{"formula": "an isolated pair of neutral Si and Xe atoms", "case": "lowest electronic state found, relative to the separate atoms", "xc": "scalar-relativistic ωB97M-V", "remark": "not checked against measurements", "interaction energy (1.2 Å apart) [eV]": 73.09, "interaction energy (1.3 Å apart) [eV]": 51.81, "interaction energy (1.4 Å apart) [eV]": 36.41, "interaction energy (1.5 Å apart) [eV]": 25.36, "interaction energy (1.6 Å apart) [eV]": 17.55, "interaction energy (1.8 Å apart) [eV]": 8.280}